DFT results

Compound	Space group	System	Method	Result
MnFe₂Pd	#71	(100) surface plane	r2SCAN meta-GGA	electron work function 3.88 eV
Fe₉B	#194	-	r2SCAN meta-GGA	shear modulus 77 GPa; elastic modulus (E) 203 GPa